triclinic C$_{10}$H$_{4}$ClMnO$_{4}$S [P$\bar{1}$] by r²SCAN+rVV10 => calculated E$_{gap}$ 2.3 eV
monoclinic C$_{14}$H$_{19}$NO [C2] by r²SCAN+rVV10 => unsigned quadrupole coupling constant (QCC) of N 3.27 MHz, max. NQR freq. (N) 2.76 MHz
tetragonal Au4 Ba2 Ga3 Ge1 [P$\bar{4}$m2] by r2SCAN meta-GGA => CIE L* 85, redness (a*) -1, yellowness (b*) 3, C*$_{ab}$ 3
monoclinic Ge4 In2 Sr3 [C2/m] by r2SCAN meta-GGA => volume 27 A^3/atom